Computed values

HfMnSi in Pnma, As-on-Si substitution, with 12.5% arsenic
functional: HSE06
density of states within about 0.4 eV of the Fermi level: 0.369 states/eV per atom
spin polarisation near the Fermi level: -48.84 %
net spin moment of the cell: 23.14 μB
largest spin moment on one atom: 3.342 μB

(1 0 0)-oriented ordered Sc₀.₂In₀.₈N surface in I4/m, 14.6-Å-thick slab
functional: MACE-MPA-0 (machine-learned potential)
surface energy: 1.00 J/m²

Hf₂TiS₄Se₂ in P3̄m1
functional: r2SCAN
remark: doubtful: it includes the strain energy of another functional's geometry
formation energy: -1.60 eV per atom

Rb2NaRhBr6, (10-10) film, about 13 Å thick (on the ordered crystal's own axes), with Tl for the outermost Rb
functional: sX-LDA
calculated smallest direct gap: 2.776 eV